zinc chromium fluoride ZnCrF6 (R-3), under uniaxial strain of -2.4% in the [0001] direction by DFT (PBEsol) -> computed Eg 0.00 eV